| Crystal | Space group | Method | Total magnetic moment per atom [μ_B/atom] |
|---|---|---|---|
| KRhTe2 | P-3m1 | DFT-r2SCAN | 0.0 |
| CrB2O6 | I-42m | DFT-r2SCAN | 0.0 |